hexagonal WSi2P4 (P6_3/mmc), gap: HSE06, wavelength: 589, thickness: 500 / an independent-particle absorption spectrum with spin-orbit coupling (r2SCAN, with HSE06's shift) / computed height of the onset of absorption above the band gap with spin-orbit coupling 0.00 eV / refractive index at 589 nm with spin-orbit coupling 3.78 / birefringence at 589 nm with spin-orbit coupling 0.232
hexagonal indium monotelluride (P6_3/mmc), gap: HSE06, wavelength: 589, thickness: 500 / an independent-particle absorption spectrum with spin-orbit coupling (r2SCAN, with HSE06's shift) / computed height of the onset of absorption above the band gap with spin-orbit coupling 0.20 eV / refractive index at 589 nm with spin-orbit coupling 3.57 / birefringence at 589 nm with spin-orbit coupling 0.120